DFT results

Compound & Space group & Functional & Result \\
\hline
CuAs2F8 & C2/m & r2SCAN+U+rVV10 & F 2p orbital occupancy per atom 5.6; VBM-referenced center of mass of the occupied F 2p partial DOS -3.26 eV \\
hexagonal V$_4$SiC$_2$P & P-6m2 & DFT (r2SCAN) & V 3d orbital occupancy per atom 4.0; centre of gravity of the occupied V 3d states with respect to the Fermi energy -3.06 eV; Si 3p orbital occupancy per atom 2.8; centre of gravity of the occupied Si 3p states with respect to the Fermi energy -3.89 eV; C 2p orbital occupancy per atom 3.3; centre of gravity of the occupied C 2p states with respect to the Fermi energy -4.70 eV \\